When Zr5TaN6 (C2/m, no. 12) is calculated with DFT (r2SCAN), the single-crystal elastic constant C46 is 53.9 GPa.